compound, space group, functional, result
Ni2Mo2AgCu3, "P4mm, No. 99", r²SCAN, volume per atom 13.0 Å3/atom
HfPdCuIn, "F-43m, No. 216", PBEsol, compression modulus 152 GPa